DFT results

Sc6As2Se3S (space group C2/m, No. 12) was studied in r²SCAN, where its interband ε2 (0.5 eV) equals 29, its interband ε2 (0.75 eV) equals 10, its interband ε2 (1 eV) equals 14, its interband ε2 (1.25 eV) equals 7.6, its interband ε2 (1.5 eV) equals 4.8 and its interband ε2 (2 eV) equals 4.0.
Ce3MnBi5 (space group P6_3/mcm, No. 193) was studied in r²SCAN+rVV10, where its interband ε2 (3 eV) equals 16 and its interband ε2 (5 eV) equals 8.7.
Within r²SCAN, MgAg2Ge (space group P4/mmm, No. 123) is found to have a resistivity times mean free path along worst axis of 10.7 ×10⁻¹⁶ Ω m².
Within r²SCAN+rVV10, C26H22N4O6 (space group P-1, No. 2) is found to have an electron effective mass of 10.00 electron masses.